Calculated properties

With r2SCAN + spin-orbit coupling, we obtain for C2H6AlCl3Se [Pbcm, No. 57] a valence spin splitting of 0.00 meV, a valence spin splitting coefficient α of 0.00 eV Å, a conduction spin splitting of 0.00 meV and a conduction spin splitting coefficient α of 0.00 eV Å.
With r2SCAN meta-GGA, we obtain for ZnTiSb(PO4)3 [R3c, No. 161] a nearest neighbours (P–O) of 1.50 Å, a nearest neighbours (Ti–O) of 1.90 Å, a nearest neighbours (Zn–O) of 2.11 Å and a nearest neighbours (Sb–O) of 2.14 Å.